First-principles data

Within r2SCAN, Al6MnRu5 in Cmmm, no. 65 (remark: metallic, and in good metals electrons carry most of the heat) is found to have a K/μ of 1.63, a longitudinal speed of sound of 6.89 km s⁻¹, a transverse speed of sound of 4.00 km s⁻¹, an average sound velocity of 4.44 km s⁻¹, a TD of 556 K and an amorphous limit of the lattice thermal conductivity of 1.5 W/m·K. O4Pb2Si in P-1, no. 2 was studied in r2SCAN, where its K/μ equals 2.61, its longitudinal speed of sound equals 3.15 km s⁻¹, its transverse speed of sound equals 1.59 km s⁻¹, its average sound velocity equals 1.78 km s⁻¹, its TD equals 210 K and its amorphous limit of the lattice thermal conductivity equals 0.55 W/m·K.